Calculated properties

We ran r2SCAN molecular dynamics on the recoil ejection of MoO6S from the surface of monolayer of MoS2, then modified (added O: 5.7 per nm²) (kick along the outward normal to the group MoO6S as a whole, which has 1 Mo-O bond to the surface and whose Mo lies 2.66 Å below the highest atom, 1.40 nm² cell at 0 K) (remark: not checked against measurements; may be off, as the trajectory didn't conserve energy well) and found that its estimated outward translational kinetic energy of emitted MoO6S far from the surface, given a recoil of 2.389 eV is 0.07 eV.